DFT results

Task: estimate the WC result for Hf6ScN8 [Fm-3m, cubic] (remark: doubtful).
Answer: mean density of states in a window of roughly ±0.4 eV centred on EF 0.172 states/eV per atom

Task: estimate the HSE06 result for a neutral copper-on-phosphorus antisite defect in Cu5AgP [P4/mmm, tetragonal] (28 atoms per supercell).
Answer: mean density of states in a window of roughly ±0.4 eV centred on EF 0.236 states/eV per atom

Task: estimate the HSE06 result for Cu8Ni4Sr [I4/mmm, tetragonal].
Answer: mean density of states in a window of roughly ±0.4 eV centred on EF 0.320 states/eV per atom

Q: What does GGA-PBEsol give for Zr substituting for Ca (next to 6 Au and 2 Pd) in Ca6PdAu5 [C2/m] (1 in 18)?
A: The mean density of states in a window of roughly ±0.4 eV centred on EF is 0.564 states/eV per atom.

Q: What does WC give for a neutral scandium-on-zirconium antisite defect (next to 5 Mg, 1 Sc and 6 Zr) in Zr2ScMg3 [C2/m, monoclinic] (36 atoms per supercell)?
A: The mean density of states in a window of roughly ±0.4 eV centred on EF is 0.949 states/eV per atom.

Task: estimate the GGA-PBEsol result for BiSn3Au3Sb2 [P1, triclinic].
Answer: mean density of states in a window of roughly ±0.4 eV centred on EF 0.452 states/eV per atom and ΔH_mix relative to AuSnSb (R3) and AuSnBi (R3) 0.409 meV atom⁻¹

Task: estimate the GGA-PBEsol result for Hg substituting for Ag (14-fold site) in Mg4Au2Ag3 [P-3m1] (1 in 12) (remark: doubtful).
Answer: mean density of states in a window of roughly ±0.4 eV centred on EF 0.262 states/eV per atom

Q: What does OFR2 give for VTiGe [P4/nmm, tetragonal]?
A: The mean density of states in a window of roughly ±0.4 eV centred on EF is 0.606 states/eV per atom.

Q: What does HSE06 give for a tungsten dopant on an indium site in CuAl2-type In2Ag (sublattice concentration 1/16)?
A: The mean density of states in a window of roughly ±0.4 eV centred on EF is 0.401 states/eV per atom.

Q: What does SOGGA11 give for a neutral antimony vacancy in Y5Sb3 [P6_3/mcm, hexagonal] (32 atoms per supercell)?
A: The mean density of states in a window of roughly ±0.4 eV centred on EF is 0.892 states/eV per atom.

Q: What does HSE12s give for Cu4KS3 [P4/mmm, tetragonal]?
A: The mean density of states in a window of roughly ±0.4 eV centred on EF is 0.368 states/eV per atom.

Q: What does HSE06 give for a neutral germanium-on-silicon antisite defect (site 3 of 5) in Sn2Si5C6Ge [P1, triclinic] (28 atoms per supercell)?
A: The mean density of states in a window of roughly ±0.4 eV centred on EF is 0.083 states/eV per atom.

Q: What does HSE06 give for Zr substituting for Hf (next to 9 Au and 1 Pd) in Hf2PdAu3 [P4mm] (1 in 8)?
A: The mean density of states in a window of roughly ±0.4 eV centred on EF is 0.212 states/eV per atom.

Task: estimate the GGA-PBEsol result for a cadmium dopant on a tin site (6-fold site) in Sn2Co3 [C2/m, monoclinic] (sublattice concentration 1/12) (remark: doubtful: it relaxed to a cell whose proportions differ from the given one's by over 8%).
Answer: mean density of states in a window of roughly ±0.4 eV centred on EF 1.266 states/eV per atom, spin polarization P close to the Fermi level -41.42 %, net spin magnetization integrated over the cell 9.942 μ_B and maximum spin magnetic moment on a single atom 1.044 μ_B

Q: What does HSE06 give for a two-dimensional crystal of TaHf2Se6?
A: The mean density of states in a window of roughly ±0.4 eV centred on EF is 0.303 states/eV per atom.

Q: What does r²SCAN give for Pt5In [P-62m]?
A: The mean density of states in a window of roughly ±0.4 eV centred on EF is 0.964 states/eV per atom.

Q: What does revTPSS give for NbRu2Li [Fm-3m]?
A: The mean density of states in a window of roughly ±0.4 eV centred on EF is 0.803 states/eV per atom.

Q: What does HSE03 give for Al3Ag5Sr2 [C222, orthorhombic]?
A: The mean density of states in a window of roughly ±0.4 eV centred on EF is 0.299 states/eV per atom.

Q: What does HSE06 give for a neutral Co vacancy (next to 2 Ag, 4 Co and 6 Cu) in Co3Ag2Cu3 [Cm] (24-atom cell)?
A: The mean density of states in a window of roughly ±0.4 eV centred on EF is 0.266 states/eV per atom.

Task: estimate the r²SCAN result for a neutral strontium-on-calcium antisite defect (next to 2 Ba and 6 Sr) in Ca3Sr2Ba2 [R-3m, rhombohedral] (28 atoms per supercell).
Answer: mean density of states in a window of roughly ±0.4 eV centred on EF 1.383 states/eV per atom

Task: estimate the BEEF-vdW result for an antimony dopant on a silicon site in Ga5Ba5Si [P-6m2, hexagonal] (sublattice concentration 1/4) (remark: doubtful).
Answer: mean density of states in a window of roughly ±0.4 eV centred on EF 0.383 states/eV per atom

Task: estimate the N12-SX result for TiNbAl6 [P4/mmm].
Answer: mean density of states in a window of roughly ±0.4 eV centred on EF 0.453 states/eV per atom

Task: estimate the GGA-PBEsol result for AgPd2Mg [P4/mmm, tetragonal].
Answer: mean density of states in a window of roughly ±0.4 eV centred on EF 0.384 states/eV per atom

Q: What does HSE06 give for Cr3Ta4C7 [R3, rhombohedral]?
A: The mean density of states in a window of roughly ±0.4 eV centred on EF is 0.112 states/eV per atom, the spin polarization P close to the Fermi level is -54.45 %, the Voigt–Reuss–Hill shear modulus is 214.2 GPa, the polycrystalline Young's modulus (Hill) is 516.9 GPa, the C11 is 567.6 GPa and the C12 is 144.0 GPa.